formula  symmetry  case  functional  calculated electronic band gap [eV]
SrSi (strontium monosilicide)  Pnma  -  HSEsol  0.00
GaCd$_{2}$AgTe$_{4}$  I-42m  (001)-plane biaxial strain: +1%, cell clamped out of plane  HSE06  1.27
ThLi$_{2}$K$_{2}$O$_{4}$  C2/m  (001) plane strained biaxially by -1.5%  HSE06  4.74
GaNaSTe  Cc  -  RS-DDH  3.25